Rh(111) (clean surface), O atom (bonded to Ru, and to 2 Rh of the surface; one of 2 alike) of intact adsorbed RuO4, coverage 1.01 per nm²
functional: r²SCAN ΔSCF on r²SCAN+rVV10 geometries
remark: not checked against measurements; partly dissociated, with a bond stretched by over 18%; at best metastable, as a reacted form is lower
O 1s BE shift (after adding the work function of the surface without adsorbates, reference: O attached to Ru in RuO4 vapor): -4.61 eV
initial-state contribution to the O 1s core-level shift relative to O bonded to Ru in gas-phase RuO4, with the work function of the adsorbate-free surface added: -1.01 eV
final-state contribution to the O 1s core-level shift relative to O bonded to Ru in gas-phase RuO4, with the work function of the adsorbate-free surface added: -3.60 eV

a-In-Zn-O (In:Zn = 1:5) containing an H_i defect
functional: HISS
remark: a learned potential made the glass; leaves out levels buried in the valence band
site-to-site standard deviation of the filled Kohn-Sham H level, q = -1: 0.25 eV

Os2Al3 (I4/mmm), substitutional N (N_Os) in the off-centre configuration
functional: r²SCAN
relaxation volume in a 245-site supercell: 1.7 Å^3
separation between the defect atom and its nearest Al neighbour: 1.82 Å
N defect-atom offset from the site center, Δr: 1.26 Å
net atomic charge of the N defect atom from Bader analysis: -2.63 e

the gas-phase dissociation CHCl → CCl + H
functional: ωB97M-V//ωB97X-D3(BJ)
remark: not checked against measurements; a ground state's spin is unsure
bond dissociation energy at 0 K: 3.37 eV